Simulation summary

WC-type MoP / r2SCAN / resistivity times mean free path, ρλ (in the basal plane) 13.11 10⁻¹⁶ Ω m² / resistivity times mean free path, ρλ (along c) 9.184 10⁻¹⁶ Ω m²